Computed values

| Compound | Space group | Case | Method | Result |
|---|---|---|---|---|
| Mo3Ru3Co | R3m, #160 | -1.5% (0001) biaxial strain | DFT (PBEsol) | density of states N(E) averaged over approximately EF ± 0.2 eV 1.106 states/eV per atom; spin polarization near the Fermi level -9.84 %; maximum local spin moment 0.733 μB; total energy per atom referenced to zero strain 11.75 meV per atom; mean in-plane stress σ∥ (positive = tensile) -9.561 GPa |
| Cu2AuAg | Pmm2 | -1% biaxial strain in the (001) plane | DFT (PBE) | atomic volume 15.1 Å3/atom |